Calculated properties

At the RPBE on r2SCAN geometries level, the recoil ejection of SiH from the surface of Si(100)-(2×1) with 0.5 ML OH and 0.5 ML H, one of each on every dimer, OH on the same side of every dimer in the row (kick along the outward normal to the group SiH as a whole, which has 3 Si-Si bonds to the surface and whose Si lies 2.04 Å below the highest atom, 1.18 nm² cell at 0 K) (remark: the same calculation in r2SCAN missed its lab check on differences between elements' cohesive energies) shows a rigid separation energy of neutral SiH from the surface (no atoms relaxed) of 6.24 eV.
At the r2SCAN level, the recoil ejection of H from the surface of hydroxylated m-HfO<sub>2</sub>(001) (7.6 bridging OH nm⁻²) (kick along the outward normal to the H atom, which has 1 H-O bond to the surface and is outermost, 1.06 nm² cell at 0 K) (remark: not checked against measurements) shows an energy to remove a neutral H atom to infinity without relaxation of 5.12 eV.